When InAs (F-43m) with F on 3.12% of the As sites (5.6×10²⁰ cm⁻³) (periodic array of neutral dopants, at the undoped r2SCAN+rVV10 lattice, site symmetry mm2) is calculated with r2SCAN meta-GGA (remark: not checked against measurements), the linear lattice strain per dopant density is -5.52 Å³ and the calculated change in the band gap from the dopants' lattice strain alone is 0.051 eV.